DFT results

Ga2AlP2As (P-3m1) by HSE -> density of states within about 0.2 eV of the Fermi energy 0.283 states/eV per atom, G_Hill 47.12 GPa, Hill-averaged Young's modulus 121.8 GPa, elastic tensor component C11 162.5 GPa, elastic tensor component C12 68.80 GPa, elastic tensor component C13 64.17 GPa
rhombohedral CuSc2O (R3m, #160), (0001) plane strained biaxially by +3%, remaining dimensions unchanged by GGA-PBEsol -> density of states within about 0.2 eV of the Fermi energy 0.793 states/eV per atom, average band velocity magnitude at EF 2.266 10⁵ m/s, strain energy 19.81 meV atom⁻¹, ⟨σ∥⟩ (tension positive) 6.964 GPa
tetragonal Nb4N5 (I4/m, #87), under uniaxial strain of +0.75% in the [100] direction by HSEsol -> density of states within about 0.2 eV of the Fermi energy 0.152 states/eV per atom, strain energy 1.028 meV atom⁻¹, uniaxial stress σ (positive in tension) 3.995 GPa
tetragonal PbGe2 (I41/amd, #141) by optPBE-vdW -> density of states within about 0.2 eV of the Fermi energy 0.232 states/eV per atom